crystal  space group  system  theory  remark  result
iron-doped wurtzite GaN (8.33% of cation sites)  -  stress-free, one quasi-random Ga44Fe4N48 cell, single domain  r²SCAN+rVV10  not checked against measurements  piezoelectric stress constant e33 0.78 C m⁻²; piezoelectric stress constant e31 -0.43 C m⁻²; piezoelectric stress constant e15 -0.28 C m⁻²; e31,f piezoelectric coefficient of a substrate-clamped film -0.64 C m⁻²
tetragonal P42/nmc HfO2 with Cd substituting 9.38% of the cation sites and charge-compensating vacancies on 4.69% of the O sites  -  stress-free, one quasi-random Hf29Cd3O61 cell  r²SCAN+rVV10  the tetragonal cell is distorted, and is tetragonal only on average  effective coordination number around Cd 5.6; mean bond length at Cd sites 2.281 angstrom; effective coordination number around Hf 6.6; mean bond length at Hf sites 2.131 angstrom; effective coordination number around O 3.4; mean bond length at O sites 2.140 angstrom
alpha-quartz silicon(IV) oxide  -  v_{O}-v_{Si}, net spin 0 μB at charge 0 and 1 μB at charge -1, in a metastable form at charge -1  r²SCAN  a lower electronic state was found; the carrier changes its orbital on the way; one vibration describes it poorly; such barriers missed their lab check, and real ones can be far lower  electron capture barrier from Marcus theory (initial charge state 0) 0.05 eV; classical hole capture barrier at charge -1 from the configuration coordinate diagram 0.03 eV; Marcus activation energy for hole capture by the defect in charge state -1 0.03 eV
amorphous mixed oxide of indium, gallium and zinc in the atomic proportions 1:1:4  -  O atom (of a hydroxyl; neighbours Zn at 2.05 Å (which has 4 O), Zn at 2.05 Å (4 O), Zn at 2.15 Å (4 O); H at 0.987 Å; 0.99 Å from the defect) at interstitial H (charge +1; as a hydroxyl; nearest metals Zn at 2.5 Å, Zn at 2.5 Å, Zn at 2.6 Å, Zn at 2.7 Å and Ga at 3.2 Å)  HSE06 ΔSCF on r²SCAN geometries  a learned potential made the glass; without the cell's charged background, about 0.2 eV higher per unit of positive charge  ΔBE(O 1s) relative to the O mean in the defect-free film 1.69 eV
formation of the CF3⁺/SeH⁻ ion pair in electron collisions with free SeH(CF3) molecules  -  -  B2GP-PLYP-D3(BJ)//ωB97X-D3(BJ)  not checked against measurements  reaction threshold energy from thermochemistry at 0 K 9.63 eV
TiN(111) with a full monolayer of O at the next-layer N lattice sites and 1/3 ML H bonded to O  -  (cyclopentadienyl)tris(dimethylamido)hafnium adsorbed, 0.93 nm² cell, gas at 10 Pa  transition-state theory on rev-vdW-DF2//r²SCAN+rVV10  not checked against measurements; crowded by its periodic images  log10 of the fractional coverage of physisorbed or chemisorbed intact molecules in equilibrium with the gas at 250 °C, not counting reactions -5.7
Os_W defect in a free-standing 2H-WSe2 monolayer  -  -  rev-vdW-DF2  -  q at EF = E_VBM + Eg/2 0.00 e
Ni(CH3NC(CH3)NCH2)* → Ni* + CH3NC(CH3)NCH2* on NiAl(110) (mixed Al/Ni termination)  -  -  harmonic transition-state theory on RPBE//rev-vdW-DF2  -  log10 of the forward rate coefficient in s⁻¹ at 200 °C 3.8; log10 of the forward rate coefficient in s⁻¹ at 300 °C 5.4; log10 of the forward rate coefficient in s⁻¹ at 400 °C 6.5; log10 of the reverse rate constant in s⁻¹ at 300 °C, per site at unit coverages 8.1
β-Si3N4(0001) with 6.0 OH and 6.0 NH per nm², carrying the product of O-H* + MoCl5 → O-MoCl4* + HCl  -  H2 adsorbed, 1.50 nm² cell  r²SCAN+rVV10  the precursor's own reaction is doubtful; the slab has a lower form  adsorption-induced change in cell dipole moment, positive with the positive end outward 0.00 e Å; zero-point energy correction to the adsorption energy 0.03 eV; harmonic ΔS of adsorption at 250 °C and 1 bar -49 J/(mol K)
InGaZnO4 (indium gallium zinc oxide)  No. 10  S_{O} center, with its cations ordered, on the O site with 1 Ga + 3 In neighbours at a mean 2.15 Å, net spin 1 μB at charge +1 and 0 μB at charge 0, in a metastable form at charge +1  HSE06  one charge is never the lowest (negative U); from an extrapolated curve; such barriers missed their lab check, and real ones can be far lower  electron capture barrier from Marcus theory (initial charge state +1) 0.79 eV; classical hole capture barrier at charge 0 from the configuration coordinate diagram 0.02 eV; Marcus activation energy for hole capture by the defect in charge state 0 0.04 eV
amorphous oxide of Ga and Zn in the atomic ratio 2:1  -  Ga atom (with a share of the trapped electrons; neighbours O at 1.90, 1.95 and 1.95 Å; nearest metal Ga at 2.50 Å; 1.09 Å from the defect) at an O vacancy holding one H (charge -1; as H on metal; the missing O was bonded to 2 Ga and 2 Zn; nearest metals Ga at 1.1 Å, Ga at 1.7 Å, Zn at 2.5 Å, Ga at 3.2 Å and Zn at 3.4 Å)  r²SCAN  not checked against measurements; a learned potential made the glass; metals trap two of the electrons, and in HSE06 such forms are almost never as stable as charge +1; includes a lasting rearrangement of the glass; without the cell's charged background, about 0.2 eV higher per unit of positive charge; with the core hole its sign may differ  initial-state chemical shift of the Ga 1s binding energy from its mean in the defect-free film 0.11 eV; initial-state gallium 1s core-electron binding energy minus that of the same atom without the defect 0.42 eV
tetragonal SrTiO3  I4/mcm  vacancy of Ti, charge -1, spin 1/2, about C1 symmetry, nucleus: Ti with 6 O at 1.78 to 2.39 Å, 3.39 Å from the atom with the most spin  PBEsol on HSE06 geometries  this charge is never the stable one; the state is in doubt; some of the distortion may be the host's own  A_iso(⁴⁷Ti) -0.25 MHz; ⁴⁷Ti anisotropic hyperfine coupling b (A∥ = a + 2b) -0.93 MHz; ⁴⁷Ti quadrupolar coupling constant 37.9 MHz; net unpaired spin inside the atomic Voronoi polyhedron 0.006 electrons
Pca21-phase HfO2 in which Ce fills adjacent cation planes normal to a in turn, on 12.5% of the cation sites  -  stress-free, Hf28Ce4O64 cell, uniform polarization reversal with oxygen crossing the cation planes, through Pbcm  HSE06 on r²SCAN+rVV10 geometries  not checked against measurements  ferroelectric switching energy barrier 187.1 meV per formula unit
[Pt(C2H4NO2)(H2O)2]+ in aqueous media  -  square planar, singlet, ligand bound by 1 amine N and 1 carboxyl O; ligand, in any protonation state: glycinate  ωB97M-V/SMD//B3LYP-D4 with 12 explicit outer waters  -  net intrinsic atomic orbital charge of the outer-sphere water molecules 0.28 e
otherwise hydrogen-terminated Si(001) 2x1 surface with non-rebonded SB-type steps  -  reaction SiH2Cl2(g) → SiH2Cl* + Cl* (dissociative adsorption) at two neighbouring atoms of a step's edge (bare Si and bare Si), 4.73 nm² cell  HSE06-D3(BJ)//r²SCAN+rVV10  r2SCAN+rVV10 missed its lab check on barriers; a spin crossing wasn't calculated  activation barrier relative to the adsorbed state 0.18 eV; transition state energy with respect to the isolated reactants -0.35 eV; barrier for the reverse reaction 2.20 eV; effective energy barrier (largest climb from any state to any later state on the path) 0.18 eV
amorphous Ga2O3  -  Ga atom (bonded to 5 O; 2.92 Å from the defect) at interstitial H (charge +1; as a hydroxyl; nearest metals Ga at 2.3 Å, Ga at 2.6 Å, Ga at 2.7 Å, Ga at 2.8 Å and Ga at 2.9 Å)  r²SCAN  such values missed their lab check; a learned potential made the glass; includes a lasting rearrangement of the glass  ⁷¹Ga quadrupole coupling constant (C_Q) 19.4 MHz; quadrupolar asymmetry parameter ηQ 0.86
monoclinic HfO2  P21/c  interstitial B, net spin 1 μB at charge +2 and 0 μB at charge +1, in a metastable form at charge +1  HSE06  one charge is never the lowest (negative U)  total mass-weighted distortion ΔQ (+2/+1) 3.16 amu^½ Å; peak atomic displacement for the +2/+1 charge-state pair 0.20 angstrom
pair of neutral Ni and Os atoms in vacuum  -  lowest electronic state found, relative to the separate atoms  scalar-relativistic PBE0  not checked against measurements; lacks spin-orbit coupling, which matters here  interaction energy at a separation of 1.6 Å 4.928 eV; interaction energy at a separation of 1.8 Å -0.039 eV; interaction energy at a separation of 2 Å -1.627 eV
substrate-free ultrathin film of anatase-type TiO2 (parent space group I41/amd, (101) orientation, 4 cation layers)  -  2×1 cell, with 1 H2O taken up on each face per 39 Å² cell  one-shot HSE06 on r²SCAN+rVV10 orbitals and geometries  not checked against measurements; sensitive to the arrangement of H; one-shot gaps come out too wide in this compound; the k-mesh can miss a band edge  electron affinity referenced to the mean vacuum level of the two surfaces 3.62 eV; calculated band gap Eg (counting any surface states) 4.21 eV
anatase-phase TiO2 doped with 3 Ti-site and 1 interstitial Sc per 16-formula-unit cell  -  lowest arrangement found, stress-free, space group P1, the ideal anatase cell's axes a ≤ b  PBEsol  the same calculation in r2SCAN+rVV10 missed its lab check; the cell is polar, so this may be a frozen ferroelectric's response  wavenumber of the soft transverse optical phonon polarised along a 108 cm⁻¹; frequency of the soft mode polarized along b 121 cm⁻¹; wavenumber of the soft transverse optical phonon polarised along c 318 cm⁻¹; relative weight of the soft mode in the phonon part of the permittivity (E ∥ a) 0.22; relative weight of the soft mode in the phonon part of the permittivity (E ∥ b) 0.22; relative weight of the soft mode in the phonon part of the permittivity (E ∥ c) 0.16
Ce-alloyed polar Pca2₁ HfO2 with Ce on 37.5% of cation sites  -  stress-free, one quasi-random Hf20Ce12O64 cell, uniform polarization reversal with oxygen crossing the cation planes, through Pbcm  HSE06 on r²SCAN+rVV10 geometries  not checked against measurements; the polar phase is strongly distorted  ferroelectric switching energy barrier 178.5 meV per formula unit
L12 Cu3Pt  -  -  PBEsol  not checked against measurements  combined area of the spin-up and spin-down Fermi surfaces 35.4 Å⁻²; mean Fermi velocity vF 7.73 ×10⁵ m/s; Fermi-level DOS per atom 0.449 states/(eV atom)
the reaction MoO2Cl* → MoO2* + Cl* on Mo(321)  -  -  RPBE//rev-vdW-DF2  -  forward barrier Ea,fwd, referenced to the adsorbed reactant 0.20 eV
trigonal strontium digermanide  -  r2SCAN structure  HSE06  -  ballistic-limit conductance per cross-sectional area, current crossing the (0001) plane 0.0437 ×10¹⁵ S/m²; ballistic-limit conductance per cross-sectional area, current crossing the (10-10) plane 0.0766 ×10¹⁵ S/m²; ballistic-limit conductance per cross-sectional area, current crossing the (11-20) plane 0.0767 ×10¹⁵ S/m²; ballistic-limit conductance per cross-sectional area, current crossing the (10-11) plane 0.0666 ×10¹⁵ S/m²
Ce:ZrO2, tetragonal P42/nmc, 12.5% cation-site substitution, dopants ordered into adjacent cation planes in turn perpendicular to the polar-phase b axis  -  stress-free, Zr28Ce4O64 cell  LDA  -  shortest cell edge in the pseudocubic setting 5.076 angstrom; middle pseudocubic lattice parameter 5.080 angstrom; length of the longest pseudocubic cell edge 5.139 angstrom
3-atom copper cluster on the (111) surface of rhodium  -  lowest heaped or upright form  PBEsol  -  smallest Cu-Cu separation within the cluster 2.30 angstrom; shortest interatomic distance to Rh in the surface 2.49 angstrom; sum of the Bader charges of the cluster atoms 0.27 e; net Hirshfeld spin moment of the cluster 0.0 Bohr magnetons; binding energy of the cluster to the surface, relative to the free cluster in the same frozen geometry (positive if bound) 5.49 eV
gas-phase ion-pair formation e⁻ + TiF4(NCMe) → TiF3(NCMe)⁺ + F⁻ + e⁻  -  NCMe: acetonitrile  PBE0-D3(BJ)//ωB97X-D3(BJ)  not checked against measurements  reaction threshold energy from thermochemistry at 0 K 8.84 eV
A-type lanthanum sesquioxide  -  F_{O} center, on the 1a site with 6 La + 6 O neighbours at a mean 2.94 Å  DD-RSH-CAM  a further charge may be stable; this method missed its lab check  lowest stable defect charge state 0.00 e
gas-phase dissociation ZrCl3(OSiMe3) → ZrCl2(OSiMe3) + Cl  -  -  r²SCAN-D4//ωB97X-D3(BJ)  not checked against measurements  energy required to break the bond at T = 0 K 5.06 eV
the reaction O3* → O2* + O* on Ir(111) precovered with 1.2 (MeCp) per nm²  -  1.61 nm² cell  RPBE//rev-vdW-DF2  an adsorbed state may be short-lived; it may split as it lands; no saddle, as the path falls straight to the products  energy of the highest point on the proposed path relative to the adsorbed reactant 0.05 eV
gas-phase dissociative ionization e⁻ + Si(nBu)F2 → Si(nBu)F⁺ + F + 2 e⁻  -  -  PBE0-D3(BJ)//ωB97X-D3(BJ)  not checked against measurements  reaction threshold energy from thermochemistry at 0 K 12.96 eV
SnGaSr  No. 194  r2SCAN structure  PBEsol  -  resistivity–mean free path product for transport along a, constant-λ approximation 73.7 ×10⁻¹⁶ Ω m²; resistivity–mean free path product for transport along c, constant-λ approximation 39.6 ×10⁻¹⁶ Ω m²; product of bulk resistivity and electron mean free path ρ0λ (constant λ, conductivity averaged over directions) 57.3 ×10⁻¹⁶ Ω m²